| Crystal | Symmetry | Functional | Remark | Highest phonon wavenumber at q = 0 (without LO–TO splitting) [cm⁻¹] |
|---|---|---|---|---|
| InBPSb | Pmm2, no. 25 | PBE | without LO-TO splitting | 755 |
| fluorite-type CuAl2 | - | PBE | without LO-TO splitting | 273 |